Calculated properties

compound & space group & case & functional & remark & energy of formation [eV per atom] \\
\hline
Mg3CdS4 & P-6m2 & - & SevenNet-l3i5 (machine-learned potential) & - & -1.17 \\
spinel CdIn$_2$S$_4$ & - & - & BLYP & doubtful: it includes the strain energy of another functional's geometry & -0.54 \\
Ga$_4$TeSe$_3$ & P3m1, no. 156 & - & LDA & - & -0.47 \\
Hf3TaSe8 & - & sheet & PBE & - & -1.23 \\
WPtSe$_4$ & - & atomically thin sheet & PBEsol & - & -0.18 \\
Sb$_2$Se$_8$I & I422, no. 97 & - & PET-OMat-S (machine-learned potential) & - & 0.04 \\
HfWO$_5$ & I4mm, no. 107 & - & LDA & doubtful: it includes the strain energy of another functional's geometry & -2.88 \\
SrAl$_2$TiO$_6$ & I-42m, no. 121 & - & PBEsol & - & -2.94 \\